Calculated properties

Sc/V co-doped tetragonal HfO<sub>2</sub> (P42/nmc) with 3.12% Sc and 3.12% V on the cation sites, no applied stress, one SQS realization with cell contents Hf<sub>30</sub>ScVO<sub>64</sub> by HSE06 on r2SCAN+rVV10 geometries (remark: not checked against measurements) => highest occupied energy level vs. that of the polar Pca2_1 polymorph, aligned on the anions -0.16 eV, anion-aligned conduction band edge, with the polar Pca21 phase's conduction band edge as zero 0.77 eV
La,Ce-codoped m-Hf<sub>0.5</sub>Zr<sub>0.5</sub>O<sub>2</sub> (P21/c), 6.25% La and 3.12% Ce per cation site, compensating V_O on 1.56% of O sites, no applied stress, one SQS realization with cell contents Zr<sub>15</sub>Hf<sub>14</sub>La<sub>2</sub>CeO<sub>63</sub> by HSE06 on r2SCAN+rVV10 geometries (remark: not checked against measurements) => highest occupied energy level vs. that of the polar Pca2_1 polymorph, aligned on the anions -0.01 eV, anion-aligned conduction band edge, with the polar Pca21 phase's conduction band edge as zero -0.35 eV